DFT results

| Crystal | Symmetry | Case | Functional | Remark | Isotropic ¹⁰⁷Ag hyperfine coupling a [MHz] | Axial ¹⁰⁷Ag hyperfine coupling b (A∥ = a + 2b) [MHz] |
|---|---|---|---|---|---|---|
| wurtzite ZnO | P63mc | Ag on Zn's site next to S on O's site, charge 0, spin 1/2, about C3v symmetry, nucleus: Ag with 3 O at 2.19 to 2.21 Å and 1 S at 2.32 Å, part of the defect and with the most spin | r2SCAN on HSE06 geometries | transition-metal guests' couplings missed their lab check; the orbital term is left out, and may be large | 71.8 | -24.9 |